Calculated properties

| compound | space group | system | method | remark | result |
|---|---|---|---|---|---|
| Ga₃InP₃Sb | Pm | - | PBEsol+D3(BJ) | doubtful: it includes the strain energy of another functional's geometry | E_f -0.16 eV/atom |
| AlBP₂ | Pmn2₁ | +2.25% [100] uniaxial strain | GLLB-SC | - | calculated lowest direct band-gap energy E_dir 1.151 eV |
| ZnSrLiF₆ | P312 | biaxial ε∥ = +0.75%, (0001) plane | rSCAN | - | calculated band gap 0.00 eV |
| Au₂Ag₆TeSe₃ | R3 | - | PET-OMat-S (machine-learned potential) | - | bulk modulus K 46 GPa |
| PtPdSi | P4/nmm | - | r2SCAN-L | - | N(E) within ~0.2 eV of EF 0.151 states/eV per atom |
| Cd5SeTe4 | I-4m2 | - | GGA-PBEsol | - | lowest q = 0 optical phonon frequency ν_opt (minus sign if imaginary) 29.22 1/cm; Tr(κL)/3 at 300 K 4.109 W m-1 K-1; lattice thermal conductivity perpendicular to the c axis at 300 K 4.389 W m-1 K-1; direction-averaged lattice contribution to the thermal conductivity at 300 K with every element isotopically pure 4.157 W m-1 K-1 |
| SnKFI₂ | P2₁/m | - | rVV10 | doubtful | effective mass of electrons 0.64 mₑ |
| Zn₃Cu₂PtZr₃ | P6̄2m | - | GGA-PBEsol | - | E_f -0.42 eV/atom |
| RuSrTeO₆ | P312 | -0.8% [0001] uniaxial strain | GGA-PBEsol | - | highest spin magnetic moment among all atomic sites 1.232 μ_B; energy relative to the unstrained structure 0.246 meV per atom; longitudinal stress in uniaxial tension (+) or compression (−) -0.677 GPa |
| SnMg₄SSe₄ | R3m | - | r²SCAN | - | calculated lowest direct band-gap energy E_dir 1.919 eV |
| NbReS3Se | P3m1 | - | HSE06+D3(BJ) | without LO-TO splitting | highest Γ-point phonon frequency 442 1/cm |
| 1T-NbSe2 | P-3m1 | +5.4% shear strain between [11-20] and [0001] | HSE06+D3(BJ) | - | lowest q = 0 optical phonon frequency ν_opt (minus sign if imaginary) 157.4 1/cm |
| SnRh₂Mn | I4/mmm | - | SevenNet-0 (machine-learned potential) | - | G_VRH 27.56 GPa; Young's modulus E in the Hill approximation 78.32 GPa; maximum phonon frequency at Γ (simulation cell) 188.2 1/cm; Poisson's ratio νH in the Hill approximation 0.421; polycrystalline longitudinal sound velocity 4.477 km/s; aggregate shear-wave velocity VS 1.652 km/s |
| ZnAgCuGeS₄ | I4̄ | - | MS-B86bl | - | calculated band gap 0.56 eV |
| GaCuLu | P6₃/mmc | - | PET-OMAD-S (machine-learned potential) | - | E_f -0.47 eV/atom |
| Rh₂Ta | Cmmm | biaxial ε∥ = +1.6%, (001) plane | r²SCAN | - | lowest q = 0 optical phonon frequency ν_opt (minus sign if imaginary) 84.84 1/cm |